DFT results

amorphous Ga-Zn oxide (Ga:Zn = 1:5), Zn atom (neighbours O at 1.94, 1.95, 1.98 and 1.99 Å; nearest metal Ga at 3.03 Å; 4.55 Å from the defect) at an O vacancy (charge +1; the missing O was bonded to 1 Ga and 2 Zn; nearest metals Ga at 1.8 Å, Zn at 2.0 Å, Zn at 2.7 Å, Zn at 2.8 Å and Zn at 2.8 Å); LAK on r2SCAN geometries (remark: not checked against measurements; a learned potential made the glass; the isotropic part lacks core polarization; this form is never the stable one in HSE06); isotropic HFCC of ⁶⁷Zn 6.9 MHz; ⁶⁷Zn hyperfine coupling Axx (smallest-magnitude principal value) 6.0 MHz; ⁶⁷Zn hyperfine tensor eigenvalue of second-largest magnitude 6.6 MHz; largest-magnitude principal value of the ⁶⁷Zn hyperfine tensor 8.0 MHz
amorphous gallium zinc oxide with an atomic Ga:Zn ratio of 1:2, Zn atom (neighbours O at 1.96, 2.08 and 2.08 Å; nearest metal Zn at 2.75 Å; 1.72 Å from the defect) with the most spin in its sphere at an O vacancy (charge +1; the missing O was bonded to 1 Ga and 2 Zn; nearest metals Zn at 1.7 Å, Ga at 1.9 Å, Zn at 2.5 Å, Zn at 3.4 Å and Zn at 3.4 Å); HSE06 on r2SCAN geometries (remark: not checked against measurements; a learned potential made the glass; the isotropic part lacks core polarization; this form is never the stable one in HSE06); isotropic HFCC of ⁶⁷Zn 340 MHz; ⁶⁷Zn hyperfine coupling Axx (smallest-magnitude principal value) 330 MHz; ⁶⁷Zn hyperfine tensor eigenvalue of second-largest magnitude 331 MHz; largest-magnitude principal value of the ⁶⁷Zn hyperfine tensor 359 MHz
amorphous In-Ga-Zn oxide (In:Ga:Zn = 1:3:2), Zn atom (neighbours O at 1.89, 1.90, 1.97 and 2.08 Å; nearest metal Ga at 2.80 Å; 2.67 Å from the defect) at interstitial H (charge 0; as H on metal; nearest metals Zn at 1.9 Å, Zn at 2.5 Å, Ga at 2.5 Å, Zn at 2.7 Å and Ga at 3.0 Å); LAK on r2SCAN geometries (remark: a learned potential made the glass; the structure isn't a minimum in HSE06; the isotropic part lacks core polarization; this form is never the stable one in HSE06); isotropic HFCC of ⁶⁷Zn -6.5 MHz; ⁶⁷Zn hyperfine coupling Axx (smallest-magnitude principal value) -6.0 MHz; ⁶⁷Zn hyperfine tensor eigenvalue of second-largest magnitude -6.0 MHz; largest-magnitude principal value of the ⁶⁷Zn hyperfine tensor -7.4 MHz
non-crystalline InGaZnO4, Zn atom (neighbours O at 1.90, 1.96 and 2.02 Å; nearest metal In at 3.03 Å; 1.89 Å from the defect) at an O vacancy (charge +1; the missing O was bonded to 2 In and 2 Zn; nearest metals Zn at 1.9 Å, In at 2.1 Å, In at 2.4 Å, Ga at 3.0 Å and Zn at 3.4 Å); HSE06 on r2SCAN geometries (remark: not checked against measurements; a learned potential made the glass; it may ionize in a larger cell; the isotropic part lacks core polarization; this form is never the stable one in HSE06); isotropic HFCC of ⁶⁷Zn 197 MHz; ⁶⁷Zn hyperfine coupling Axx (smallest-magnitude principal value) 188 MHz; ⁶⁷Zn hyperfine tensor eigenvalue of second-largest magnitude 189 MHz; largest-magnitude principal value of the ⁶⁷Zn hyperfine tensor 213 MHz
non-crystalline In–Ga–Zn oxide with [In]:[Ga]:[Zn] = 1:3:6, Zn atom (neighbours O at 1.88, 1.91, 1.95 and 2.32 Å; nearest metal Ga at 2.95 Å; 4.86 Å from the defect) at an O vacancy holding one H (charge 0; as H on metal; the missing O was bonded to 1 Ga and 3 Zn; nearest metals Ga at 1.8 Å, Zn at 2.0 Å, Zn at 2.0 Å, Zn at 2.6 Å and In at 3.3 Å); HSE06 on r2SCAN geometries (remark: not checked against measurements; a learned potential made the glass; the isotropic part lacks core polarization; this form is never the stable one in HSE06); isotropic HFCC of ⁶⁷Zn 8.0 MHz; ⁶⁷Zn hyperfine coupling Axx (smallest-magnitude principal value) 7.6 MHz; ⁶⁷Zn hyperfine tensor eigenvalue of second-largest magnitude 7.7 MHz; largest-magnitude principal value of the ⁶⁷Zn hyperfine tensor 8.6 MHz
amorphous gallium zinc oxide with an atomic Ga:Zn ratio of 1:1, Zn atom (neighbours O at 1.95, 2.00, 2.07 and 2.14 Å; nearest metal Ga at 2.98 Å; 4.01 Å from the defect) at an O vacancy (charge +1; the missing O was bonded to 2 Ga and 1 Zn; nearest metals Ga at 1.5 Å, Ga at 2.0 Å, Zn at 2.1 Å, Ga at 3.3 Å and Ga at 3.4 Å); LAK on r2SCAN geometries (remark: not checked against measurements; a learned potential made the glass; the isotropic part lacks core polarization; this form is never the stable one in HSE06); isotropic HFCC of ⁶⁷Zn 10.0 MHz; ⁶⁷Zn hyperfine coupling Axx (smallest-magnitude principal value) 9.2 MHz; ⁶⁷Zn hyperfine tensor eigenvalue of second-largest magnitude 9.5 MHz; largest-magnitude principal value of the ⁶⁷Zn hyperfine tensor 11.4 MHz
non-crystalline In–Ga–Zn oxide with [In]:[Ga]:[Zn] = 1:1:4, Zn atom (neighbours O at 1.94, 1.97 and 2.00 Å; nearest metal Zn at 2.95 Å; 1.91 Å from the defect) with the most spin in its sphere at an O vacancy (charge +1; the missing O was bonded to 4 Zn; nearest metals Zn at 1.8 Å, Zn at 1.9 Å, Zn at 2.0 Å, Zn at 3.0 Å and Zn at 3.3 Å); r²SCAN (remark: not checked against measurements; a learned potential made the glass; it may ionize in a larger cell; the isotropic part lacks core polarization; this form is never the stable one in HSE06); isotropic HFCC of ⁶⁷Zn 396 MHz; ⁶⁷Zn hyperfine coupling Axx (smallest-magnitude principal value) 388 MHz; ⁶⁷Zn hyperfine tensor eigenvalue of second-largest magnitude 389 MHz; largest-magnitude principal value of the ⁶⁷Zn hyperfine tensor 412 MHz
amorphous In-Ga-Zn oxide (In:Ga:Zn = 1:1:2), Zn atom (neighbours O at 1.94, 1.96, 2.01 and 2.17 Å; H at 1.83 Å; nearest metal Zn at 2.67 Å; 1.83 Å from the defect) at interstitial H (charge 0; as H on metal; nearest metals Zn at 1.8 Å, Zn at 1.8 Å, Ga at 2.5 Å, Zn at 2.9 Å and Zn at 3.0 Å); LAK on r2SCAN geometries (remark: a learned potential made the glass; the structure isn't a minimum in HSE06; the isotropic part lacks core polarization; this form is never the stable one in HSE06); isotropic HFCC of ⁶⁷Zn -51.5 MHz; ⁶⁷Zn hyperfine coupling Axx (smallest-magnitude principal value) -37.9 MHz; ⁶⁷Zn hyperfine tensor eigenvalue of second-largest magnitude -51.5 MHz; largest-magnitude principal value of the ⁶⁷Zn hyperfine tensor -65.2 MHz
amorphous gallium zinc oxide with an atomic Ga:Zn ratio of 2:1, Zn atom (neighbours O at 1.89, 1.94 and 1.98 Å; nearest metal Ga at 2.80 Å; 1.93 Å from the defect) at an O vacancy (charge +1; the missing O was bonded to 2 Ga and 1 Zn; nearest metals Zn at 1.9 Å, Ga at 2.1 Å, Ga at 2.3 Å, Ga at 3.5 Å and Zn at 3.8 Å); HSE06 on r2SCAN geometries (remark: not checked against measurements; a learned potential made the glass; the isotropic part lacks core polarization; this form is never the stable one in HSE06); isotropic HFCC of ⁶⁷Zn 126 MHz; ⁶⁷Zn hyperfine coupling Axx (smallest-magnitude principal value) 114 MHz; ⁶⁷Zn hyperfine tensor eigenvalue of second-largest magnitude 119 MHz; largest-magnitude principal value of the ⁶⁷Zn hyperfine tensor 144 MHz
amorphous indium zinc oxide with an atomic In:Zn ratio of 1:5, Zn atom (neighbours O at 1.90, 1.95 and 2.09 Å; nearest metal Zn at 2.66 Å; 1.29 Å from the defect) with the most spin in its sphere at an O vacancy (charge +1; the missing O was bonded to 1 In and 3 Zn; nearest metals Zn at 1.3 Å, Zn at 1.7 Å, Zn at 2.3 Å, In at 2.6 Å and Zn at 3.3 Å); LAK on r2SCAN geometries (remark: not checked against measurements; a learned potential made the glass; it may ionize in a larger cell; the isotropic part lacks core polarization; this form is never the stable one in HSE06); isotropic HFCC of ⁶⁷Zn 264 MHz; ⁶⁷Zn hyperfine coupling Axx (smallest-magnitude principal value) 252 MHz; ⁶⁷Zn hyperfine tensor eigenvalue of second-largest magnitude 256 MHz; largest-magnitude principal value of the ⁶⁷Zn hyperfine tensor 285 MHz
non-crystalline In–Ga–Zn oxide with [In]:[Ga]:[Zn] = 5:1:6, Zn atom (neighbours O at 1.94, 1.95 and 2.06 Å; nearest metal Zn at 2.85 Å; 1.8 Å from the defect) at an O vacancy (charge +1; the missing O was bonded to 1 In, 1 Ga and 2 Zn; nearest metals Ga at 1.7 Å, Zn at 1.8 Å, Zn at 2.0 Å, In at 2.6 Å and Zn at 3.3 Å); r²SCAN (remark: not checked against measurements; a learned potential made the glass; the isotropic part lacks core polarization; this form is never the stable one in HSE06); isotropic HFCC of ⁶⁷Zn 111 MHz; ⁶⁷Zn hyperfine coupling Axx (smallest-magnitude principal value) 102 MHz; ⁶⁷Zn hyperfine tensor eigenvalue of second-largest magnitude 105 MHz; largest-magnitude principal value of the ⁶⁷Zn hyperfine tensor 126 MHz
amorphous indium zinc oxide with an atomic In:Zn ratio of 1:1, Zn atom (neighbours O at 1.90, 2.01, 2.02 and 2.05 Å; nearest metal In at 2.97 Å; 4.91 Å from the defect) at an O vacancy (charge +1; the missing O was bonded to 1 In and 3 Zn; nearest metals In at 1.7 Å, Zn at 2.2 Å, Zn at 2.4 Å, Zn at 2.9 Å and Zn at 3.3 Å); LAK on r2SCAN geometries (remark: not checked against measurements; a learned potential made the glass; it may ionize in a larger cell; the isotropic part lacks core polarization; this form is never the stable one in HSE06); isotropic HFCC of ⁶⁷Zn 9.2 MHz; ⁶⁷Zn hyperfine coupling Axx (smallest-magnitude principal value) 8.3 MHz; ⁶⁷Zn hyperfine tensor eigenvalue of second-largest magnitude 8.7 MHz; largest-magnitude principal value of the ⁶⁷Zn hyperfine tensor 10.6 MHz